- a-GaZnO (Ga:Zn = 5:1), O atom (neighbours Ga at 1.83 Å (which has 3 O), Zn at 1.91 Å (5 O), Zn at 1.97 Å (4 O); 3.34 Å from the defect) at an O vacancy (charge +1; the missing O was bonded to 3 Ga; nearest metals Ga at 1.8 Å, Ga at 1.9 Å, Ga at 2.5 Å, Zn at 3.1 Å and Ga at 3.4 Å): DFT (r2SCAN) (remark: not checked against measurements; a learned potential made the glass; this form is never the stable one in HSE06) isotropic ¹⁷O hyperfine constant a_iso -45.4 MHz, smallest-magnitude principal value of the ¹⁷O hyperfine tensor -33.6 MHz, ¹⁷O hyperfine principal value (intermediate in magnitude) -33.8 MHz, largest-magnitude principal value of the ¹⁷O hyperfine tensor -68.8 MHz
- Pca2₁ HfO2, (101) film with ε_xx = ε_yy = -2% in the film plane, monodomain, index 1 for the long axis, index 3 for the polarization direction relative to fluorite: r²SCAN+rVV10 (remark: not checked against measurements) piezoelectric constant e33 -1.66 C m⁻², piezoelectric constant e31 -1.42 C m⁻², piezoelectric constant e32 -1.75 C m⁻², piezoelectric constant e15 -0.22 C m⁻², piezoelectric constant e24 0.63 C m⁻²
- interstitially incorporated Mg in amorphous MgAl2O4, charge state +2, E_F at midgap, averaged over the lowest-energy site of each cell: DFT (r2SCAN) (remark: not checked against measurements; a learned potential made the glass) heat of solution relative to bulk Mg -1.76 eV, incorporation energy relative to an isolated Mg atom -3.47 eV
- a-In–Ga–Zn–O with cation ratio In:Ga:Zn = 1:1:2, O atom (bonded to 2 In and 2 Zn; 2.74 Å from the defect) at an O vacancy (charge +2; the missing O was bonded to 2 Ga and 1 Zn; nearest metals Ga at 1.7 Å, Zn at 1.9 Å, Ga at 1.9 Å, Zn at 3.3 Å and In at 3.3 Å): LAK on r²SCAN geometries (remark: such values missed their lab check; a learned potential made the glass; the structure isn't a minimum in HSE06; includes a lasting rearrangement of the glass) ¹⁷O quadrupolar coupling constant C_Q -1.56 MHz
- amorphous SiOCN with 11% H (modelled as Si40O40N18C10H14), reaction Si-N + H2O → Si-OH + H-N of one molecule with one Si-N bond, mean over 3 typical bonds: PBE0-D3(BJ) on r²SCAN+rVV10 geometries (remark: the same calculation in r2SCAN+rVV10 missed its lab check on reaction energies; the glass is a bond-switching model; at some sites the attacked bond doesn't fully break; at some sites it includes a lasting rearrangement of the glass) overall reaction energy from the free gas molecule and guest-free glass to the product (negative if downhill) 0.80 eV
- elementary step *Ru(acac)2 → *Ru(acac) + *acac on the Ru(0001) facet, acac: acetylacetonate: harmonic transition-state theory on rev-vdW-DF2 (remark: this method missed its lab check on barriers) log10 k_fwd (s⁻¹) at 200 °C 5.4, log10 k_fwd (s⁻¹) at 300 °C 6.8, log10 k_fwd (s⁻¹) at 400 °C 7.8, log₁₀(k_−1/s⁻¹), reverse step, per site with θ = 1 for each reacting adsorbate, T = 300 °C 6.4
- H/Si(110) (H-capped everywhere but the reacting site), band of the bend of SiH bonded to three Si (4 modes per cell) at the reacting site after the step Cl* + H* → HCl(g) (at two bonded surface atoms (Ge-Cl and Ge-H)), supercell cross-section 1.3 nm²: DFT (PBEsol) (remark: not checked against measurements; the product may have lower forms) infrared intensity I_⊥ (per cell, field perpendicular to the surface plane) 1.6 km/mol
- bare (110) face of NiAl, surface Al atom (bonded to 6 Ni and 2 Al, and to O of the adsorbate; 0.2 Å above the adsorbate-free surface's top heavy atom) beside intact adsorbed acetic acid, surface coverage 1.08 nm⁻²: PBEsol ΔSCF on r²SCAN+rVV10 geometries (remark: its lab check passed, but had no case like this; its calibration, in a metal, may not carry over; at best metastable, as a reacted form is lower) BE(Al 2p3/2) relative to the Fermi edge with single-line experimental calibration 72.94 eV
- (1,5-cyclooctadiene)(ethylcyclopentadienyl)iridium adsorbed on bare Cu(111), coverage 0.67 per nm², intact: r²SCAN+rVV10 energy cost of deforming the surface to its adsorbed geometry 0.01 eV, deformation energy of the adsorbate 0.03 eV, adsorbate-surface interaction energy relative to the deformed fragments -1.26 eV, non-local dispersion part of the adsorption energy -0.82 eV
- gas-phase ligand-exchange reaction NbCl5 + SiH2Cl2 → NbHCl4 + SiHCl3: CCSD(T)//ωB97X-D3(BJ) (remark: not checked against measurements; its basis overbinds saddles with such heavy atoms, so the barrier is probably too low) ΔH‡(298 K) relative to separated reactants on the singlet surface 64.5 kJ mol⁻¹
- reactant complex of the gas-phase reaction Al(CH3CH(CH3)O)(CH3)2 + SiCl(OSiH3)3 → Al(CH3)2Cl + Si(OSiH3)3(OCH(CH3)2), singlet; second reactant: a molecular model of a chloride; surface modeled: silica: ωB97X-D3(BJ) relative entropy at 298 K and 1 bar (vs. separated reactants) -266.9 J/(mol K), internuclear distance R(Al–O) of the additional bond between the two reactant fragments 1.88 Å, Mayer bond order of the additional Al–O bond between the two reactants 0.57, Σq_Hirshfeld (atoms of reactant 1) 0.09 e
- antipolar orthorhombic (Pbca) Hf0.5Zr0.5O2 with La on 6.25% of the cation sites and compensating vacancies on 1.56% of the O sites, clamped to the polar phase's (111) plane at -2% biaxial strain, in its own lowest orientation, one quasi-random Hf15Zr15La2O63 cell: DFT (r2SCAN) (remark: not checked against measurements) shortest cell edge in the pseudocubic setting 5.018 Å, second-longest pseudocubic lattice parameter 5.084 Å, longest cell edge in the pseudocubic setting 5.246 Å
- gas-phase dissociative electron attachment e⁻ + PH2(OSiMe3) → PH(OSiMe3) + H⁻: r²SCAN-D4//ωB97X-D3(BJ) (remark: not checked against measurements) thermodynamic threshold (T = 0 K) 2.42 eV
- a-In–Ga–Zn–O with cation ratio In:Ga:Zn = 5:1:6, O atom (of a hydroxyl; neighbours Zn at 2.03 Å (which has 4 O), In at 2.29 Å (5 O); H at 0.988 Å; 0.99 Å from the defect) at interstitial H (charge -1; as a hydroxyl; nearest metals In at 2.6 Å, Zn at 2.6 Å, In at 2.7 Å, Zn at 2.7 Å and In at 2.8 Å): DFT (r2SCAN) (remark: such values missed their lab check; a learned potential made the glass; the structure isn't a minimum in HSE06; it may ionize in a larger cell; metals trap two of the electrons, and in HSE06 such forms are almost never as stable as charge +1) ¹⁷O quadrupolar coupling constant C_Q -5.39 MHz, η_Q 0.52
- gas-phase reaction Al(N(CH3)2)2I → AlH(N(CH3)2)I + CH3NCH2: transition-state theory on ωB97M(2)//PBE0-D3(BJ) with Lindemann falloff (remark: the same calculation in ωB97M-V missed its lab check on main-group rates) log10(k_uni/s⁻¹) at 300 °C, 100 Pa N2 buffer gas -2.9
- amorphous SiO2 surface with OH at an areal density of 4.1 nm⁻², C atom (in a molecule with no bond to the surface; bonded to 3 H and C) of intact adsorbed RuCpEt(CO)2, surface coverage 0.69 nm⁻²: HSE06 ΔSCF on r²SCAN+rVV10 geometries (remark: not checked against measurements; one small patch, and a learned potential made the glass; the surface is metastable, as it has a lower form) core-level C 1s binding-energy shift (relative to C bonded to 3 H and C in gaseous RuCpEt(CO)2) -0.41 eV